Task: estimate the DFT (PBEsol) result for rhombohedral YZnGaO4 in No. 160 (+1.6% biaxial strain in the (10-10) plane, other dimensions held).
Answer: electron effective mass 0.33 m_e

Task: estimate the Stillinger-Weber (force field) result for rhombohedral Cd2STe in No. 160.
Answer: lowest optical phonon at the zone centre (negative if imaginary) 72.11 cm⁻¹

Q: What does rev-vdW-DF2 give for rhombohedral GeMoCSn in No. 160?
A: The volume is 18.2 Å³/atom.

Q: What does DFT (PBEsol) give for Hf5CN4 in C2/m (remark: doubtful: it includes the strain energy of another functional's geometry)?
A: The formation energy is -1.75 eV/atom.